DFT results

[r²SCAN+D3(BJ)] Hf₂ZrSnS₈ (#12), freestanding sheet, 2-layer-thick film: directional harmonic mean hole mass ⟨1/mh*⟩⁻¹ = 0.379 m_0
[rev-vdW-DF2] BaSrBi₄O₈ (#8) (remark: doubtful): directional harmonic mean hole mass ⟨1/mh*⟩⁻¹ = 2.386 m_0
[LDA] GeO (#29): directional harmonic mean hole mass ⟨1/mh*⟩⁻¹ = 1.167 m_0
[BLYP] YNbO₄ (#13): directional harmonic mean hole mass ⟨1/mh*⟩⁻¹ = 1.780 m_0